DFT results

scalar-relativistic MP2 run on He–Ta pair (neutral atoms, isolated), lowest-lying state found, central collision (b = 0), energy in the centre-of-mass frame (remark: not checked against measurements) finished: distance of closest approach (at 300 eV) = 0.4686 Å, distance of closest approach (at 1000 eV) = 0.2959 Å, distance of closest approach (at 3000 eV) = 0.1822 Å
optB88-vdW//r²SCAN+rVV10 run on W(110) (clean surface), reaction MoOCl4 → MoOCl3* + Cl* at a full inhibitor layer of trimethoxy(propyl)silane (bound by Si(nPr)(OMe)3 → SiC5H13O2* + CH2O* + ½ H2; 2.0 per nm²), lateral cell area: 1.48 nm² (remark: not checked against measurements; the adsorbed precursor is ionized, so this holds only at about one per cell; the inhibitors move aside, over an unknown barrier) finished: activation barrier (from the adsorbed state) = 0.55 eV
LAK + a wind-force scattering model run on Cu (Fm-3m), impurity-diffusion jump of one nickel atom into a neighboring copper vacancy, jump vector (0, 0.5, 0.5) in fractional coordinates, jump length 2.53 Å (remark: the same calculation in r2SCAN missed its lab check) finished: electron-wind coefficient K, the wind's effective charge times the resistivity (negative if pushed along the electron flow) (current along the jump) = -172 μΩ cm
harmonic transition-state theory on rev-vdW-DF2 run on the reaction SiH2F* → SiH2* + F* on Si-terminated C54-TiSi2(111) (remark: this method missed its lab check on barriers) finished: log10 of the forward rate constant in s⁻¹ (200 °C) = 9.8, log10 of the forward rate constant in s⁻¹ (300 °C) = 10.3, log10 of the forward rate constant in s⁻¹ (400 °C) = 10.7, log10 of the backward rate constant in s⁻¹ (300 °C, per site at unit coverages) = 10.4
HSE06-D3(BJ)//r²SCAN+rVV10 with a CCSD(T) cluster correction run on amorphous SiO2 with 4.1 OH per nm², etch step (*O)3SiF + Cl2(g) → (*O)2SiClF + *OCl (Cl2 breaking the Si-O back bond), at the Si that starts bonded to F at 1.58, O at 1.60, O at 1.61 and O at 1.63 Å, whose 1.63 Å bond breaks, 1.45 nm² cell (remark: not checked against measurements; one patch of a glass that a learned potential made; one site of one small amorphous model; the reference surface relaxed to a lower form; the surface is metastable, as it has a lower form) finished: adsorption energy before reaction (negative if bound) = -0.44 eV, reaction energy (from the separated reactants to the product) = 0.72 eV
HSE06 (relaxed in HSE06) run on one added water molecule (whole or as two hydroxyls) in amorphous In-Zn oxide (In:Zn = 5:1), at a site beside a void where it rests at charge 0 as two hydroxyls, with O bonded to In at 2.14 Å, In at 2.16 Å, and O bonded to In at 2.29 Å, In at 2.29 Å, In at 2.34 Å, Fermi level at the conduction band minimum, against water vapour (remark: a learned potential made the glass; not checked against measurements, and a related check on crystals missed; without dispersion; one site in one model; includes a lasting rearrangement of the glass) finished: formation energy (charge 0) = -0.93 eV
HSE06 on r²SCAN geometries run on amorphous In-Ga-Zn oxide (In:Ga:Zn = 4:2:3), O atom (bonded to 1 In and 2 Ga; 2.41 Å from the defect) at interstitial H (charge -1; as H on metal; nearest metals In at 1.7 Å, In at 2.1 Å, Zn at 2.9 Å, Ga at 3.0 Å and In at 3.1 Å) (remark: such values missed their lab check; a learned potential made the glass; usually not the lowest form at this charge) finished: quadrupole coupling C_Q of ¹⁷O = 4.46 MHz
r²SCAN run on InGaZnO4 (amorphous, quench rate = 270 K/ps), Zn atom (bonded to 4 O; 3.11 Å from the defect) at an O vacancy holding two H (charge +2; as one H on metal and a hydroxyl; the missing O was bonded to 2 In and 2 Zn; nearest metals Zn at 1.7 Å, Zn at 1.9 Å, In at 2.9 Å, In at 3.4 Å and Ga at 3.5 Å) (remark: such values missed their lab check; a learned potential made the glass; includes a lasting rearrangement of the glass) finished: quadrupole coupling C_Q of ⁶⁷Zn = 32.1 MHz, field-gradient asymmetry η = 0.21
RPBE//rev-vdW-DF2 run on reaction RuCp(CO)2* → RuCp(CO)* + CO* on Ru(0001) finished: activation barrier from the adsorbed reactant = 0.16 eV
r²SCAN-D4/SMD//B3LYP-D4 run on oxidation of the germanium model compound GeH(GeH3)F–GeH3 at its Ge–Ge bond with AcOOH in water, alternative to the lowest reaction path found, via single-step oxidation, 3 extra explicit waters, c(etchant) = 1 mol/L (remark: this method missed its lab check; ωB97M-V's barriers for Ge and SiGe are far above those from measured etch rates) finished: Gibbs energy barrier at 25 °C (largest rise from the reactants or any minimum reached first) = 70.9 kJ/mol
DD-RSH-CAM run on HfZrO4 (P-1), S on O's site, an ordered alloy, on the 2i site with 1 Hf + 2 Zr + 1 O neighbours at a mean 2.20 Å finished: transition level above valence band (+4/+2) = 2.28 eV, transition level below conduction band (+4/+2) = 4.24 eV, transition level above valence band (+2/0) = 2.82 eV, transition level below conduction band (+2/0) = 3.70 eV
PBEsol run on w-Ga0.75Sc0.25N:B with B at 12.5% of cation sites, fully relaxed, single Ga30Sc12B6N48 SQS (remark: not checked against measurements) finished: electromechanical coupling kt² = 12.3 %
r²SCAN run on amorphous Ga2O3, Ga atom (with a share of the trapped electrons; neighbours O at 1.90, 1.90, 1.92 and 2.25 Å; nearest metal Ga at 2.48 Å; 1.78 Å from the defect) at an O vacancy (charge 0; the missing O was bonded to 4 Ga; nearest metals Ga at 1.5 Å, Ga at 1.8 Å, Ga at 2.3 Å, Ga at 2.3 Å and Ga at 3.4 Å) (remark: a learned potential made the glass) finished: gain of s electrons in the atom's sphere (relative to the same atom without the defect) = 0.09
HSE06+D3(BJ)//r²SCAN+rVV10 run on single Mo adatom on hydroxylated α-Al2O3(0001), with 15.3 bridging OH per nm², unreacted adsorbed state (remark: the same calculation in r2SCAN+rVV10 missed its lab check; rests on an intact structure that is metastable against reacting with the surface) finished: binding energy against the free atom (positive if bound) = 0.75 eV
r²SCAN ΔSCF run on C (Fd-3m), interstitial H, charge -1, atom: C with 1 H at 1.16 Å and 3 C at 1.47 Å, 1.2 Å from the defect (remark: such values missed their lab check) finished: initial-state part of the C 1s shift (relative to the perfect crystal) = -3.74 eV, final-state (screening) part of the C 1s shift (relative to the perfect crystal) = -0.18 eV
ωB97X-D3(BJ) run on gaseous TiBr3⁺, singlet, cation of: titanium tribromide finished: Hirshfeld charge on the Ti atom = 0.66 e, Hirshfeld charge on each Br atom = 0.11 e